DFT results

| crystal | space group | system | theory | remark | result |
|---|---|---|---|---|---|
| BaGe6Pt2Sr | Amm2 | - | r²SCAN | - | d_max from Ge to its first coordination shell 2.740 Å |
| Ba2CuGe6Ni | Amm2 | at 4 GPa | r²SCAN | - | d_max from Ge to its first coordination shell 2.703 Å; dilatation ΔV/V -4.958 % |
| Cu2GeHgSSeTe2 | Cm | +2.4% uniaxial strain along [001] | r²SCAN | - | d_max from Ge to its first coordination shell 2.612 Å; mean transverse strain ε_trans -0.725 % |
| C6Ge5W | C222 | at 12 GPa | r²SCAN | - | d_max from Ge to its first coordination shell 1.969 Å; dilatation ΔV/V -5.659 % |
| GeMg2N4Sn | Pmn2_1 | -1% uniaxial strain along [100] | r²SCAN | - | d_max from Ge to its first coordination shell 1.877 Å; mean transverse strain ε_trans 0.242 % |
| ordered GeS0.5Te0.5 | Cm | +1% biaxial strain in the (100) plane | GGA-PBEsol | - | d_max from Ge to its first coordination shell 3.142 Å; out-of-plane strain normal to (100) -1.073 % |
| Bi2GeO5 | Cmc2_1 | +1.5% biaxial strain in the (100) plane | r²SCAN | - | d_max from Ge to its first coordination shell 1.797 Å; out-of-plane strain normal to (100) -1.036 % |
| RuGe2 | C2/m | +1% uniaxial strain along [100] | r²SCAN | - | d_max from Ge to its first coordination shell 3.349 Å; mean transverse strain ε_trans -0.242 % |
| CGe5Sn2 | Cmm2 | -0.8% biaxial strain in the (100) plane | r²SCAN | - | d_max from Ge to its first coordination shell 2.592 Å; out-of-plane strain normal to (100) 0.495 % |
| Ge3S2Sn2Te3 | Cm | +1% uniaxial strain along [100] | HSE | doubtful: two programs disagree under PBEsol | d_max from Ge to its first coordination shell 3.352 Å |
| Si2SnGe | Cc | -2% uniaxial strain along [001] | HSE | - | d_max from Ge to its first coordination shell 2.630 Å; mean transverse strain ε_trans 0.428 % |
| HfGe2 | Cmcm | +1% uniaxial strain along [001] | r²SCAN | - | d_max from Ge to its first coordination shell 2.871 Å; mean transverse strain ε_trans -0.286 % |
| Ge2PbSi8Sn | P1 | - | r²SCAN | - | d_max from Ge to its first coordination shell 2.702 Å |
| Cu2GePd3 | Cmmm | -1% uniaxial strain along [010] | r²SCAN | - | d_max from Ge to its first coordination shell 2.863 Å; mean transverse strain ε_trans 0.402 % |
| orthorhombic zinc germanium nitride | - | - | r²SCAN | - | d_max from Ge to its first coordination shell 1.866 Å |
| CGe2Si2Zr | Imm2 | -3% biaxial strain in the (100) plane | r²SCAN | - | d_max from Ge to its first coordination shell 2.401 Å; out-of-plane strain normal to (100) 4.106 % |
| GeSi5 | Imm2 | -0.75% uniaxial strain along [010] | r²SCAN | - | d_max from Ge to its first coordination shell 2.396 Å; mean transverse strain ε_trans 0.145 % |
| TiNiGe | Pnma | +1% uniaxial strain along [010] | r²SCAN | - | d_max from Ge to its first coordination shell 2.687 Å; mean transverse strain ε_trans -0.328 % |
| Si4GeSn3 | Pmm2 | at 2 GPa | r²SCAN | - | d_max from Ge to its first coordination shell 2.582 Å; dilatation ΔV/V -2.753 % |
| CrB-type YGe | Cmcm | -2.4% uniaxial strain along [100] | r²SCAN | - | d_max from Ge to its first coordination shell 3.187 Å; mean transverse strain ε_trans 0.782 % |
| CaGeO5Zr | C2/c | +0.8% biaxial strain in the (001) plane | r²SCAN | - | d_max from Ge to its first coordination shell 1.761 Å; out-of-plane strain normal to (001) -0.609 % |
| SiGe | Imm2 | - | r²SCAN | - | d_max from Ge to its first coordination shell 2.487 Å |
| Sn5GeSi4C2 | Cm | -2% biaxial strain in the (001) plane | r²SCAN | - | d_max from Ge to its first coordination shell 2.134 Å; out-of-plane strain normal to (001) 0.881 % |
| ordered Ge0.5Si0.5O2 | Cmmm | +2% biaxial strain in the (001) plane | r²SCAN | - | d_max from Ge to its first coordination shell 1.970 Å; out-of-plane strain normal to (001) -1.040 % |
| CGe3Si2Sn2 | Amm2 | at 6 GPa | r²SCAN | - | d_max from Ge to its first coordination shell 2.547 Å; dilatation ΔV/V -6.549 % |
| As2AuGe | C2/m | at 5 GPa | r²SCAN | - | d_max from Ge to its first coordination shell 2.727 Å; dilatation ΔV/V -5.926 % |
| ordered Sn0.25Ge0.75O | P1 | +0.75% biaxial strain in the (001) plane | r²SCAN+rVV10 | - | d_max from Ge to its first coordination shell 1.954 Å; out-of-plane strain normal to (001) -0.449 % |
| C3GeSi4 | Pmm2 | +1% biaxial strain in the (001) plane | r²SCAN | doubtful: the k-mesh, or the interpolation on it, may be too coarse | d_max from Ge to its first coordination shell 2.331 Å |
| GePb5Sn2 | Cmm2 | +1% biaxial strain in the (001) plane | r²SCAN | - | d_max from Ge to its first coordination shell 2.800 Å; out-of-plane strain normal to (001) -1.224 % |
| CGe3Si2 | Imm2 | - | r²SCAN | - | d_max from Ge to its first coordination shell 2.397 Å |
| PbGe3Si | Imm2 | -3% uniaxial strain along [010] | r²SCAN | - | d_max from Ge to its first coordination shell 2.674 Å; mean transverse strain ε_trans 0.777 % |
| Ge3Se3SnTe | Pm | -1.6% biaxial strain in the (001) plane | r²SCAN+rVV10 | - | d_max from Ge to its first coordination shell 2.763 Å; out-of-plane strain normal to (001) 0.752 % |